First-principles data

With WC, we obtain for trogtalite (CoSe2) a density of electronic states g(E) within roughly 0.4 eV on either side of the Fermi level of 0.688 states/eV per atom, a spin polarization near the Fermi level of 3.74 % and a largest atomic spin magnetic moment of 0.413 μ_B.
With r²SCAN, we obtain for B substituting for C in VNbC2 in P-6m2 (1 in 18) a density of electronic states g(E) within roughly 0.4 eV on either side of the Fermi level of 0.661 states/eV per atom.
With GGA-PBE, we obtain for Na4Pd3AuPb4 in C222 a density of electronic states g(E) within roughly 0.4 eV on either side of the Fermi level of 0.357 states/eV per atom.
Calculations on Ta4Nb2CN2 in P1 with GGA-PBEsol yield a density of electronic states g(E) within roughly 0.4 eV on either side of the Fermi level of 0.324 states/eV per atom and a mixing enthalpy with respect to Cm Ta4Nb2N3 and Cm Ta4Nb2C3 of -27.61 meV atom⁻¹.
Calculations on neutral Ti on the Nb site in titanium tantalum niobium carbide (TiTaNbC3) in P3m1 (24 atoms per supercell) with GGA-PBE yield a density of electronic states g(E) within roughly 0.4 eV on either side of the Fermi level of 0.320 states/eV per atom.
With GGA-PBEsol, we obtain for Sc replacing Hf (3-fold site) in Hf2S2SeTe in P3m1 (with 12.5% scandium) (remark: doubtful: the average over energy may be far from the value at the Fermi level itself, and can even change the other way) a density of electronic states g(E) within roughly 0.4 eV on either side of the Fermi level of 0.140 states/eV per atom.
Calculations on IrCS4 in P21/c with WC yield a density of electronic states g(E) within roughly 0.4 eV on either side of the Fermi level of 0.133 states/eV per atom.
Calculations on tantalum niobium tungsten telluride (TaNbW2Te8) in Pm with GGA-PBEsol yield a density of electronic states g(E) within roughly 0.4 eV on either side of the Fermi level of 0.373 states/eV per atom and a mixing enthalpy with respect to Pmn21 NbWTe4 and Pmn21 TaWTe4 of 0.025 meV atom⁻¹.
Calculations on Mn replacing Cr (site 1 of 2) in vanadium chromium carbide (VCr3C4) in Pmmm (1 of 12 replaced) with GGA-PBEsol (remark: doubtful: the cells may differ in a second way, such as a distortion that only some of them made, so their differences needn't come from the stated change) yield a density of electronic states g(E) within roughly 0.4 eV on either side of the Fermi level of 0.792 states/eV per atom, a spin polarization near the Fermi level of 25.80 %, a total spin magnetic moment of the cell of 12.87 μ_B and a largest atomic spin magnetic moment of 2.080 μ_B.
Calculations on yttrium copper arsenide (YCuAs2) in P4/nmm with r²SCAN yield a density of electronic states g(E) within roughly 0.4 eV on either side of the Fermi level of 0.225 states/eV per atom.
Calculations on NaCl-type CdTe with r²SCAN+D4 (remark: doubtful) yield a density of electronic states g(E) within roughly 0.4 eV on either side of the Fermi level of 0.294 states/eV per atom.
With WC, we obtain for intermetallic W2AuAl5 in P4/mmm a density of electronic states g(E) within roughly 0.4 eV on either side of the Fermi level of 0.304 states/eV per atom.
Calculations on hafnium titanium nitride (HfTi2N3) in I4/mmm with GGA-PBEsol yield a density of electronic states g(E) within roughly 0.4 eV on either side of the Fermi level of 0.373 states/eV per atom.
Calculations on sodium mercury antimonide (Na6HgSb) in P-6m2 with GGA-PBEsol yield a density of electronic states g(E) within roughly 0.4 eV on either side of the Fermi level of 0.372 states/eV per atom.
Calculations on Cu5AuSn2 in Amm2 with r²SCAN+SOC yield a density of electronic states g(E) within roughly 0.4 eV on either side of the Fermi level of 0.261 states/eV per atom.
Calculations on Au replacing Cu in cubic KCuF3 (with 25% gold) with GGA-PBE yield a density of electronic states g(E) within roughly 0.4 eV on either side of the Fermi level of 0.303 states/eV per atom.
Calculations on intermetallic BaAu2 in P6/mmm with GGA-PBEsol yield a density of electronic states g(E) within roughly 0.4 eV on either side of the Fermi level of 0.345 states/eV per atom.
Calculations on NbWMo2S8 in P3m1 with PBE+D3(BJ) (remark: doubtful) yield a density of electronic states g(E) within roughly 0.4 eV on either side of the Fermi level of 0.187 states/eV per atom.
With r²SCAN, we obtain for P replacing C (next to 6 Ta) in zirconium tantalum carbide (Zr3Ta4C7) in C2/m (with 7.14% phosphorus) a density of electronic states g(E) within roughly 0.4 eV on either side of the Fermi level of 0.279 states/eV per atom.
Calculations on a 2D form of Pb3Si2C3 with optB88-vdW yield a density of electronic states g(E) within roughly 0.4 eV on either side of the Fermi level of 0.216 states/eV per atom.
With GGA-PBEsol, we obtain for As replacing P (next to 3 Ta and 3 W) in tantalum tungsten molybdenum phosphide (TaWMoP3) in P3m1 (1 of 12 replaced) a density of electronic states g(E) within roughly 0.4 eV on either side of the Fermi level of 0.416 states/eV per atom.
Calculations on tantalum gallium germanide (Ta6GaGe) in Pm-3 with SCAN yield a density of electronic states g(E) within roughly 0.4 eV on either side of the Fermi level of 1.032 states/eV per atom.
Calculations on the neutral Ta vacancy (site 1 of 2) in tantalum tungsten molybdenum phosphide (Ta2WMoP4) in Amm2 (24 atoms per supercell) with r²SCAN+D3(BJ)-ATM yield a density of electronic states g(E) within roughly 0.4 eV on either side of the Fermi level of 0.347 states/eV per atom.
Calculations on Sc replacing Ti (site 1 of 2) in hafnium tungsten titanium oxide (HfWTi2O8) in Pm (1 of 8 replaced) with r²SCAN (remark: doubtful) yield a density of electronic states g(E) within roughly 0.4 eV on either side of the Fermi level of 0.162 states/eV per atom.
Calculations on the neutral Ir vacancy in iridium molybdenum oxide (IrMoO5) in Amm2 (+1.2% biaxial strain in the (001) plane of the ordered structure, 28-atom supercell) with GGA-PBE yield a density of electronic states g(E) within roughly 0.4 eV on either side of the Fermi level of 0.267 states/eV per atom.
With GGA-PBEsol, we obtain for the neutral C vacancy in niobium carbide (Nb2C) in P-3m1 (-1% biaxial strain in the (0001) plane, 27-atom supercell) a density of electronic states g(E) within roughly 0.4 eV on either side of the Fermi level of 0.611 states/eV per atom.
Calculations on Cd2SSe in R-3m with GGA-PBEsol yield a density of electronic states g(E) within roughly 0.4 eV on either side of the Fermi level of 0.145 states/eV per atom.
With GGA-PBE, we obtain for intermetallic La6PbSn in P4/mmm a density of electronic states g(E) within roughly 0.4 eV on either side of the Fermi level of 1.242 states/eV per atom, a Hill-averaged shear modulus GH of 21.95 GPa, a Young's modulus E in the Hill approximation of 55.96 GPa, an elastic modulus C11 of 62.23 GPa, an elastic modulus C12 of 31.10 GPa and an elastic modulus C13 of 31.08 GPa.
With LDA, we obtain for hafnium zirconium molybdenum nitride (HfZrMoN3) in P3m1 a density of electronic states g(E) within roughly 0.4 eV on either side of the Fermi level of 0.416 states/eV per atom.
Calculations on Si4CGe3 in Amm2 with GGA-PBEsol yield a density of electronic states g(E) within roughly 0.4 eV on either side of the Fermi level of 0.146 states/eV per atom.
Calculations on RuPtPd4Bi6 in R-3 with rev-vdW-DF2 yield a density of electronic states g(E) within roughly 0.4 eV on either side of the Fermi level of 0.548 states/eV per atom.
With MS2, we obtain for TaMo3S4Se4 in P3m1 (remark: doubtful: the average over energy may be far from the value at the Fermi level itself, and can even change the other way) a density of electronic states g(E) within roughly 0.4 eV on either side of the Fermi level of 0.204 states/eV per atom.